With TM, we obtain for Co4P4Se3S (R3) (+3% biaxial strain in the (11-20) plane, other dimensions held) a computed lowest direct band-gap energy E_dir of 1.140 eV. Calculations on tetragonal strontium hafnate (I4/mcm, No. 140) (uniaxial strain ε = -0.75% along [110]) with GLLB-SC yield a computed VBM–CBM gap of 7.2 eV. As measured, unstrained SrHfO3 (cubic perovskite, Pm-3m) has a band gap of 6.1 eV. With r²SCAN, we obtain for monoclinic Cs2RbTaS2Se2 (P2, No. 3) a computed VBM–CBM gap of 2.8 eV. With r²SCAN, we obtain for tetragonal AgPtAu6 (I4/mmm, No. 139) (+2.25% isotropic strain within the (110) plane) a length of lattice vector a of 4.138 Å, a lattice parameter c of 16.32 Å, a calculated density of 17.67 g/cm^3, a mean nearest-neighbor separation of 2.847 Å, a d_min(Ag–first shell) of 2.847 Å and a d_max from Ag to its first coordination shell of 3.004 Å. Calculations on monoclinic HgSbAs (C2/m, No. 12) with rev-vdW-DF2 yield a minimum nearest-neighbour distance for Hg of 2.958 Å. With GGA-PBEsol, we obtain for Nb2SC MAX phase (P63/mmc) a DOS near EF (about ±0.2 eV) of 0.417 states/eV per atom. With HSE06, we obtain for Mn4AgC2As (P-6m2) a computed VBM–CBM gap of 0.0 eV. Calculations on cubic Ba2TlSbO6 (Fm-3m, No. 225) (-3% isotropic strain within the (001) plane) with GGA-PBEsol yield an E_strained − E_unstrained of 23.49 meV/atom and an average in-plane stress (σxx + σyy)/2 (tensile > 0) of -8.809 GPa. Calculations on triclinic C18H14O2Se2 (P-1, No. 2) (+3% (001) biaxial strain, out-of-plane dimension fixed) with r²SCAN+D3(BJ) yield an E_strained − E_unstrained of 1.726 meV/atom and an average in-plane stress (σxx + σyy)/2 (tensile > 0) of 0.745 GPa. Calculations on cubic Laves phase ScCo2 with GGA-PBEsol yield a DOS near EF (about ±0.2 eV) of 1.274 states/eV per atom, a near-EF spin polarization of -27.66 % and a maximum site-projected spin moment of 0.862 μ_B. With EAM (force field), we obtain for Fe4Pd4Pt5 (I4/m) a G_VRH of 67.26 GPa, a polycrystalline Young's modulus (Hill) of 184.3 GPa, a single-crystal elastic constant C11 of 291.1 GPa, a single-crystal elastic constant C12 of 200.7 GPa, a single-crystal elastic constant C13 of 210.9 GPa and a single-crystal elastic constant C33 of 300.7 GPa. Calculations on La2CuO4 (Cmce) (-1% biaxial strain in the (001) plane) with r²SCAN yield a DOS near EF (about ±0.4 eV) of 0.145 states/eV per atom, an E_strained − E_unstrained of 2.170 meV/atom and an average in-plane stress (σxx + σyy)/2 (tensile > 0) of -2.320 GPa.